Simulation summary

1. SiC (silicon carbide) [P3m1, no. 156]: PW91 (remark: doubtful: it includes the strain energy of another functional's geometry) E − E(P63mc) 0.85 meV per atom